HSEsol gives Zr6Al2InN3 (#63) a density of states within about 0.4 eV of the Fermi energy of 0.292 states/eV per atom.

DFT (r2SCAN) gives the (001) face of NaAg2Cl3 (#139) (16.4 Å thick layer) a conduction band minimum below the vacuum level of 3.92 eV.

r2SCAN+D3(BJ) gives Ga4Al4Te3Se5 (#156) a length of lattice vector a of 3.876 Å and a c of 33.15 Å.

PET-OMat-S (machine-learned potential) predicts that Co4PtNi4 (#139) has a GH of 98.66 GPa, a Hill-averaged Young's modulus of 252.6 GPa, a single-crystal elastic constant C11 of 345.5 GPa, a single-crystal elastic constant C12 of 79.54 GPa, a single-crystal elastic constant C13 of 151.7 GPa and a single-crystal elastic constant C33 of 268.0 GPa.

rMS-RPBEl gives plutonium monosilicide (#62) a density of states within about 0.4 eV of the Fermi energy of 2.552 states/eV per atom, a near-EF spin polarization of 88.22 % and a highest spin moment of any atom of 5.394 μ_B.

hybrid DFT (HSE06) gives V2IrRh5 (#38) a formation energy of -0.52 eV atom⁻¹.

PBEsol+DMFT gives Cu incorporated on the Mn sublattice in MgMnSn4 (#69) (sublattice concentration 1/4) a largest persistent d-electron local moment in the paramagnet of 0.998 μ_B and a highest instantaneous on-site magnetic moment of the d electrons of 2.302 μ_B.

hybrid DFT (HSE06) gives a (001) film of NbRh (about 11 Å thick, with V for the outermost Nb) a density of states within about 0.2 eV of the Fermi energy of 0.507 states/eV per atom, a near-EF spin polarization of 14.39 % and a highest spin moment of any atom of 2.290 μ_B.